Computed values

gas-phase dissociative electron attachment e⁻ + YPhCl2 → YCl2⁻ + Ph
functional: CCSD(T)//ωB97X-D3(BJ)
remark: not checked against measurements
E_th (thermochemical, 0 K): 1.88 eV

gas-phase dissociative ionization e⁻ + SeMe(NEt2) → Se(NEt2)⁺ + CH3 + 2 e⁻
functional: ωB97M-V//ωB97X-D3(BJ)
remark: not checked against measurements
E_th (thermochemical, 0 K): 9.72 eV

gas-phase dissociative ionization e⁻ + MgCp(OSiMe3) → Mg(OSiMe3) + Cp⁺ + 2 e⁻
functional: ωB97M-V//ωB97X-D3(BJ)
remark: not checked against measurements
E_th (thermochemical, 0 K): 11.93 eV

gas-phase dissociative ionization e⁻ + BMe2(Me-amd) → BMe2⁺ + Me-amd + 2 e⁻, Me-amd: N,N'-dimethylacetamidinato
functional: PBE0-D3(BJ)//ωB97X-D3(BJ)
remark: not checked against measurements
E_th (thermochemical, 0 K): 11.10 eV

gas-phase dissociative ionization e⁻ + P(NHMe)3 → P(NHMe)2 + NHMe⁺ (rearranged) + 2 e⁻
functional: CCSD(T)//ωB97X-D3(BJ)
remark: not checked against measurements
E_th (thermochemical, 0 K): 9.27 eV

gas-phase dissociative ionization e⁻ + PtF(acac) → Pt(acac) + F⁺ + 2 e⁻, acac: acetylacetonato
functional: r²SCAN-D4//ωB97X-D3(BJ)
remark: not checked against measurements
E_th (thermochemical, 0 K): 22.20 eV

the gas-phase ion-pair formation e⁻ + MoO2Cl2(OH2) → MoO2Cl2⁻ + H2O⁺ + e⁻
functional: CCSD(T)//ωB97X-D3(BJ)
remark: not checked against measurements; some of this molecule's thresholds have a large triples correction
E_th (thermochemical, 0 K): 10.34 eV

gas-phase dissociative electron attachment e⁻ + Ge(OH)(iPr-amd) → Ge(OH)⁻ + iPr-amd, iPr-amd: N,N'-diisopropylacetamidinato
functional: ωB97M-V//ωB97X-D3(BJ)
remark: not checked against measurements
E_th (thermochemical, 0 K): 3.18 eV

gas-phase dissociative ionization e⁻ + NbF5(NMe3) → NbF5⁺ + NMe3 + 2 e⁻
functional: PBE0-D3(BJ)//ωB97X-D3(BJ)
remark: not checked against measurements
E_th (thermochemical, 0 K): 14.33 eV

gas-phase dissociative electron attachment e⁻ + NiCl2(tmeda) → NiCl2⁻ + tmeda, tmeda: tetramethylethylenediamine
functional: PBE0-D3(BJ)//ωB97X-D3(BJ)
remark: not checked against measurements
E_th (thermochemical, 0 K): -0.50 eV

reaction TiF4(NH3)(g) + e⁻ → TiF4⁺(g) + NH3(g) + 2e⁻
functional: CCSD(T)//ωB97X-D3(BJ)
remark: not checked against measurements
E_th (thermochemical, 0 K): 15.27 eV

gas-phase dissociative ionization e⁻ + PtCl2(tmeda) → PtCl(tmeda)⁺ + Cl + 2 e⁻, tmeda: tetramethylethylenediamine
functional: B2GP-PLYP-D3(BJ)//ωB97X-D3(BJ)
remark: not checked against measurements
E_th (thermochemical, 0 K): 9.89 eV

electron-impact dissociative ionization of gaseous Pd(OH)(hfac) to neutral Pd(OH) and a rearranged hfac⁺ cation, with 2 electrons leaving, hfac: hexafluoroacetylacetonato
functional: PBE0-D3(BJ)//ωB97X-D3(BJ)
remark: not checked against measurements
E_th (thermochemical, 0 K): 13.06 eV

gas-phase dissociative ionization e⁻ + NbCl5(SMe2) → NbCl4(SMe2)⁺ + Cl + 2 e⁻
functional: r²SCAN-D4//ωB97X-D3(BJ)
remark: not checked against measurements
E_th (thermochemical, 0 K): 10.11 eV

the gas-phase dissociative ionization e⁻ + ScCl2(NMe2) → ScCl2⁺ + NMe2 + 2 e⁻
functional: PBE0-D3(BJ)//ωB97X-D3(BJ)
remark: not checked against measurements
E_th (thermochemical, 0 K): 10.89 eV

gas-phase ion-pair formation e⁻ + SiI(NMe2)2 → SiI(NMe2)⁻ + NMe2⁺ (rearranged) + e⁻
functional: B2GP-PLYP-D3(BJ)//ωB97X-D3(BJ)
remark: not checked against measurements
E_th (thermochemical, 0 K): 7.15 eV

gas-phase dissociative ionization e⁻ + Mo(vtms)(CO)5 → Mo(vtms)(CO)4⁺ + CO + 2 e⁻, vtms: vinyltrimethylsilane
functional: ωB97M-V//ωB97X-D3(BJ)
remark: not checked against measurements; far from the other functionals; a structure keeps a stray imaginary mode
E_th (thermochemical, 0 K): 8.24 eV

gas-phase dissociative electron attachment e⁻ + NbCl4(OiPr) → NbCl3(OiPr) + Cl⁻
functional: B2GP-PLYP-D3(BJ)//ωB97X-D3(BJ)
remark: not checked against measurements
E_th (thermochemical, 0 K): -0.15 eV

gas-phase dissociative ionization e⁻ + PCl2(SMe) → PCl2 + SMe⁺ (rearranged) + 2 e⁻
functional: B2GP-PLYP-D3(BJ)//ωB97X-D3(BJ)
remark: not checked against measurements
E_th (thermochemical, 0 K): 10.52 eV

gas-phase dissociative ionization e⁻ + Si(NH2)(NMe2)2 → Si(NH2)(NMe2)⁺ + NMe2 + 2 e⁻
functional: CCSD(T)//ωB97X-D3(BJ)
remark: not checked against measurements
E_th (thermochemical, 0 K): 9.80 eV

the gas-phase dissociative electron attachment e⁻ + CrO2(OH)(OtBu) → CrO(OH)(OtBu) + O⁻
functional: r²SCAN-D4//ωB97X-D3(BJ)
remark: not checked against measurements; the double hybrid and the other functionals disagree
E_th (thermochemical, 0 K): 3.74 eV

the gas-phase dissociative ionization e⁻ + Co(EtCp)(OH) → Co(EtCp) + OH⁺ + 2 e⁻
functional: ωB97M-V//ωB97X-D3(BJ)
remark: not checked against measurements
E_th (thermochemical, 0 K): 17.21 eV

the gas-phase ion-pair formation e⁻ + Cr(CO)5(N2) → Cr(CO)5⁻ + N2⁺ + e⁻
functional: r²SCAN-D4//ωB97X-D3(BJ)
remark: not checked against measurements
E_th (thermochemical, 0 K): 14.16 eV

gas-phase ion-pair formation e⁻ + HfBr(NMe2) → HfBr⁻ + NMe2⁺ (rearranged) + e⁻
functional: ωB97M-V//ωB97X-D3(BJ)
remark: not checked against measurements; the spin-orbit correction may lower a closed shell slightly too much
E_th (thermochemical, 0 K): 9.27 eV

the gas-phase ion-pair formation e⁻ + MgCp(vinyl) → MgCp⁺ + C2H3⁻ + e⁻
functional: CCSD(T)//ωB97X-D3(BJ)
remark: not checked against measurements
E_th (thermochemical, 0 K): 9.03 eV

gas-phase dissociative electron attachment e⁻ + S(OH)(OtBu) → S(OH)⁻ + OtBu
functional: CCSD(T)//ωB97X-D3(BJ)
remark: not checked against measurements
E_th (thermochemical, 0 K): 1.26 eV

gas-phase dissociative ionization e⁻ + TePhCl → TeCl⁺ + Ph + 2 e⁻
functional: ωB97M-V//ωB97X-D3(BJ)
remark: not checked against measurements
E_th (thermochemical, 0 K): 11.57 eV

gas-phase dissociative electron attachment e⁻ + MoO2H(iPr-amd) → Mo(O)H(iPr-amd)⁻ + O, iPr-amd: N,N'-diisopropylacetamidinato
functional: ωB97M-V//ωB97X-D3(BJ)
remark: not checked against measurements
E_th (thermochemical, 0 K): 5.44 eV

gas-phase dissociative ionization e⁻ + W(CO)4(PMe3) → W(CO)3(PMe3) + CO⁺ + 2 e⁻
functional: r²SCAN-D4//ωB97X-D3(BJ)
remark: not checked against measurements
E_th (thermochemical, 0 K): 16.01 eV

gas-phase dissociative electron attachment e⁻ + LaH(NEtMe)2 → La(NEtMe)2 + H⁻
functional: B2GP-PLYP-D3(BJ)//ωB97X-D3(BJ)
remark: not checked against measurements
E_th (thermochemical, 0 K): 2.32 eV

gas-phase dissociative electron attachment e⁻ + SeMe(tBu) → Se(tBu) + CH3⁻
functional: PBE0-D3(BJ)//ωB97X-D3(BJ)
remark: not checked against measurements
E_th (thermochemical, 0 K): 2.71 eV

the gas-phase dissociative ionization e⁻ + MnCp(CO)(NH3) → MnCp(NH3)⁺ + CO + 2 e⁻
functional: PBE0-D3(BJ)//ωB97X-D3(BJ)
remark: not checked against measurements; a ground state's spin is unsure
E_th (thermochemical, 0 K): 5.73 eV